First-principles data

L12 Ni3Pt (Pm-3m) by PBE => total magnetic moment per atom 0.59 μB per atom; vs observed: saturation moment per atom 0.38 μB (Cu3Au type (L1_2), ordered, annealed, ordered; extrapolated to 0 K)
monoclinic MnFeB8 (P2/m), [100]–[010] shear strain: +2.25% by PBE => total magnetic moment per atom 0.05 μB per atom
monoclinic MnNiP2S6 (C2) by PBEsol => total magnetic moment per atom 0.30 μB per atom
Sr2RuSnO6 (I4/m), -0.8% uniaxial strain along [001] by PBE => total magnetic moment per atom 0.20 μB per atom